{"compound": "Rh(111) with Cu in a quarter of its top layer", "method": "r²SCAN+rVV10", "remark": "the program warned about an electronic state; the slab's magnetism may be an artefact; the added element's arrangement is assumed", "WF [eV]": 5.08}
{"compound": "3C-silicon carbide", "system": "lithium at the silicon position, neutral defect with 3 unpaired electrons, concentration 1 × 10²⁰ cm⁻³", "method": "r²SCAN + T-matrix and Boltzmann transport", "remark": "this method missed its lab check; leaves out scattering by the defect's spin or reorientation; may not be converged in the phonon mesh; the change in the bonds probably reaches beyond the atoms calculated", "lattice thermal conductivity (T = 300 K, boundary mean free path Λ_b = 20 nm) [W/(m K)]": 28.4, "lattice thermal conductivity (T = 300 K, boundary mean free path Λ_b = 100 nm) [W/(m K)]": 60.0, "lattice thermal conductivity (T = 300 K, boundary mean free path Λ_b = 1000 nm) [W/(m K)]": 107}
{"compound": "one Ta atom on a free-standing 1H-WS2 monolayer with a top-bottom S vacancy pair at the closest possible separation", "system": "where the atom settles on the sheet", "method": "r²SCAN+rVV10", "remark": "this method missed its lab check", "vertical distance from the sheet midplane [Å]": 1.79}
{"compound": "CH3* → CH2* + H* on Al/Ni-terminated NiAl(110)", "method": "RPBE//rev-vdW-DF2", "E_a from the adsorbed reactant [eV]": 0.96}